Simulation summary

* CsRb3Br4F4 (Amm2): DFT-LDA (remark: doubtful: it includes the strain energy of another functional's geometry) alloy formation enthalpy from the I4/mmm parent compounds RbBrF and CsBrF 6.777 meV/atom